At the HSE06 level, the complex formed by substitutional Mg on the Al site and substitutional Sr on the La site in rhombohedral LAO in R-3c (remark: the host may rearrange around Mg_Al–Sr_La(+1); a level of Mg_Al–Sr_La may be missing) shows a binding energy (positive if they attract) (Mg_Al(+1) + Sr_La(0) → Mg_Al–Sr_La(+1)) of 0.44 eV.